RuPt (Pmma), lattice parameters set to RuRh values by HSE06 hybrid DFT -> DOS within ~0.2 eV of E_F 0.991 states/eV per atom, avg. Fermi velocity v_F 3.909 10⁵ m/s
B2NP (I-42d), +1% [100] uniaxial strain by r2SCAN-L -> strain energy per atom 1.132 meV atom⁻¹, uniaxial normal stress (compression negative) 4.506 GPa
Ca2CdSeO6 (R3), lattice parameters set to Ca2CdTeO6 values by r2SCAN+D3(BJ)-ATM -> lowest optical phonon frequency at Γ (imaginary shown as negative) 108.8 cm⁻¹, average ε_∞ 4.207, isotropically averaged refractive index n(λ → ∞) 2.051
W3Rh (Pm-3m) by SevenNet-l3i5 (machine-learned potential) -> enthalpy of formation 0.06 eV per atom
HfPdGe (F-43m), lattice parameters set to TiPdGe values by vdW-DF2 -> theoretical band gap 0.59 eV
BeCdZn2Te4 (Cm) by mBEEF -> CBM effective mass 0.14 m₀
Cs2SICl3Br2 (Fmm2) by GGA-PBEsol -> average volume per atom 32.6 A^3/atom
Ta2PtPd (Cmmm) by WC -> DOS within ~0.2 eV of E_F 0.654 states/eV per atom, avg. Fermi velocity v_F 5.383 10⁵ m/s
pyrite-type SiN2, +2.4% equibiaxial strain in (001) by DFT-LDA -> ε(0) 11.7
InAsO4 (I4_1/a) by MACE-MPA-0 (machine-learned potential) -> Hill shear modulus 46.60 GPa, E_VRH 126.0 GPa, single-crystal elastic constant C11 278.6 GPa, single-crystal elastic constant C12 132.7 GPa, single-crystal elastic constant C13 100.3 GPa, single-crystal elastic constant C33 144.8 GPa
ordered In0.5Al0.5P (P3m1), under an applied pressure of 2 GPa by PET-OMat-S+D3(BJ) (machine-learned potential) -> lowest optical phonon frequency at Γ (imaginary shown as negative) 65.47 cm⁻¹, directionally averaged lattice thermal conductivity κ_L at 300 K 32.13 W m⁻¹ K⁻¹, phonon thermal conductivity κ_ph in the plane normal to c at 300 K 35.74 W m⁻¹ K⁻¹, κ_L,c(300 K) 24.90 W m⁻¹ K⁻¹, mean phonon thermal conductivity κ_ph at 300 K, excluding phonon-isotope scattering 32.22 W m⁻¹ K⁻¹
ScAgCd2 (Fm-3m), +1.6% biaxial strain in the (111) plane, other dimensions held by GGA-PBEsol -> lowest optical phonon frequency at Γ (imaginary shown as negative) 96.86 cm⁻¹
HfTi2Ru3 (P4/mmm) by HSE06 hybrid DFT -> average volume per atom 15.1 A^3/atom
TiNb4 (C2/m) by WC -> DOS within ~0.2 eV of E_F 1.508 states/eV per atom
SrAuCuSi2 (I-4m2), +0.8% uniaxial strain along [001] by r2SCAN meta-GGA -> average volume per atom 18.6 A^3/atom
MgLuPt2Al2 (P-3m1) by MACE-MPA-0 (machine-learned potential) -> enthalpy of formation -0.98 eV per atom